DFT results

β-Si3N4 in P63/m, Zn on Si's site, net spin 1 μB at charge -1 and 0 μB at charge -2 | r2SCAN meta-GGA | ΔQ (-1/-2): 0.93 amu^½ Å | maximum displacement of any atom between the q = -1 and q = -2 geometries: 0.08 Å
monoclinic HfO2, As_Hf defect, N↑ − N↓ equivalent to 0 μB at q = -3 and 1 μB at q = -4 | HSE06 hybrid DFT (remark: one charge is never the lowest (negative U); the same atoms are lower as another defect; it has rearranged away from the named sites) | ΔQ (-3/-4): 12.00 amu^½ Å | maximum displacement of any atom between the q = -3 and q = -4 geometries: 1.30 Å